| crystal | space group | method | result |
|---|---|---|---|
| Cs3KIn2Br6 | C2/m | r2SCAN+rVV10 | b-axis hole effective mass 1.5 m_e; hole effective mass along [001] 4.6 m_e |
| Ba(BF4)(PF6) | P-62m | r²SCAN | m_h (∥ ab) 46 m_e; hole effective mass along [001] 24 m_e |
| monoclinic CuPuSnS₃ | #11 | r²SCAN | hole effective mass along a 2.2 m_e; b-axis hole effective mass 4.5 m_e; effective mass of holes along c* 10 m_e |
| trigonal Nb₃SeBr₃Cl₄ | #156 | r2SCAN+rVV10 | m_h (∥ ab) 8.8 m_e; hole effective mass along [001] 11 m_e |
| orthorhombic BaGdAuSe₃ | #63 | r2SCAN+rVV10 | hole effective mass along a 0.32 m_e; hole effective mass along [001] 1.1 m_e; b-axis hole effective mass 1.4 m_e |
| monoclinic AgHg₂Br₅ | #8 | r2SCAN+rVV10 | hole mass 5° off the bc-plane normal 0.86 m_e; m_h* (5° from c) 1.9 m_e; b-axis hole effective mass 1.9 m_e |
| rhombohedral YHIBr | #160 | r2SCAN+rVV10 | m_h (∥ ab) 0.88 m_e; hole effective mass along [001] 1.5 m_e |
| NaTlF4 | P4/mmm | r²SCAN | m_h (∥ ab) 2.3 m_e; hole effective mass along [001] 18 m_e |
| scheelite TmVO₄ | - | r²SCAN | m_h (∥ ab) 2.1 m_e; hole effective mass along [001] 13 m_e |
| monoclinic Na₂C₂O₄N₈·3H₂O | #5 | r²SCAN | m_h* (11° from c) 23 m_e |
| orthorhombic Tb₃ReO₇ | #38 | r²SCAN | b-axis hole effective mass 9.1 m_e; hole effective mass along [001] 18 m_e; hole effective mass along a 39 m_e |
| triclinic C₈H₁₄CoO₁₂ | #2 | r2SCAN+U+rVV10 | hole mass 11° off [101̄] 11 m_e; hole mass 25° off [101] 20 m_e |
| rhombohedral KGaAl₂Br₈ | #148 | r2SCAN+rVV10 | m_h (∥ ab) 2.4 m_e; hole effective mass along [001] 8.0 m_e |
| monoclinic RbPuCl₅ | #15 | r2SCAN+rVV10 | hole mass 6° off the ab-plane normal 3.4 m_e; b-axis hole effective mass 3.7 m_e; m_h at 6° to [100] 8.8 m_e |
| orthorhombic TlCuPuS₃ | #63 | r²SCAN | hole effective mass along [001] 1.2 m_e; hole effective mass along a 5.6 m_e |
| Al4SnO7 | Pmn21 | r²SCAN | b-axis hole effective mass 2.1 m_e; hole effective mass along [001] 3.1 m_e; hole effective mass along a 10 m_e |
| SrP2 | P21/c | r²SCAN | hole mass 7° off the ab-plane normal 0.55 m_e; b-axis hole effective mass 0.87 m_e; m_h at 7° to [100] 2.5 m_e |
| trigonal LiLa₂Fe₂Po₂O₁₂ | #143 | r2SCAN+U | m_h (∥ ab) 33 m_e |
| C17H19ClN2Ti | P-1 | r2SCAN+rVV10 | hole mass 21° off [111̄] 26 m_e; effective mass of holes at 17° to the b-axis 47 m_e |
| Rh2TeSeBr2 | Cm | r2SCAN+rVV10 | m_h at 12° to [100] 0.80 m_e; b-axis hole effective mass 2.1 m_e; hole mass 12° off the ab-plane normal 2.5 m_e |
| trigonal Rb₃Cd₂MnF₉ | #164 | r2SCAN+U | m_h (∥ ab) 2.3 m_e; hole effective mass along [001] 4.7 m_e |
| monoclinic BaZnTeO₅ | #15 | r²SCAN | hole mass 11° off the ab-plane normal 2.5 m_e; b-axis hole effective mass 3.3 m_e; m_h at 11° to [100] 4.9 m_e |
| Sr2SiO4 | P21/m | r²SCAN | hole mass 2° off [101] 2.6 m_e; b-axis hole effective mass 3.7 m_e |
| tetragonal Sr₃CoON₂ | #123 | r²SCAN | m_h (∥ ab) 0.42 m_e; hole effective mass along [001] 2.6 m_e |